- AuScAs2O7 [C2, no. 5]: DFT (r2SCAN) elastic constant C46 10.3 GPa